Simulation summary

c-BN, Cr_B center, charge 0, spin 3/2, about C2v symmetry, nucleus: B with 4 N at 1.53 to 1.58 Å, 2.66 Å from the atom with the most spin, mean of 4 alike
functional: r2SCAN on HSE06 geometries
remark: the sign means little, as η is near 1
boron-11 quadrupole coupling constant (QCC): -0.23 MHz

AlN, V_N–B_Al complex, charge 0, spin 1/2, about Cs symmetry, nucleus: B with 3 N at 1.60 to 1.62 Å, part of the defect and with the most spin
functional: r2SCAN on HSE06 geometries
boron-11 quadrupole coupling constant (QCC): -0.02 MHz
net spin within the atom's Voronoi cell: 0.533 electrons

β-Si₃N₄, Mg_Si–B_Si complex, charge 0, spin 1/2, about C1 symmetry, nucleus: B with 3 N at 1.48 to 1.50 Å, part of the defect, 2.75 Å from the atom with the most spin
functional: r2SCAN on HSE06 geometries
boron-11 quadrupole coupling constant (QCC): 3.39 MHz
net spin within the atom's Voronoi cell: -0.001 electrons

HfSiO4 (I41/amd), B on Si's site next to P on Si's site, charge +1, spin 1/2, about Cs symmetry, nucleus: B with 4 O at 1.45 to 1.62 Å, part of the defect, 1.62 Å from the atom with the most spin
functional: r2SCAN on HSE06 geometries
boron-11 quadrupole coupling constant (QCC): 1.55 MHz
net spin within the atom's Voronoi cell: -0.017 electrons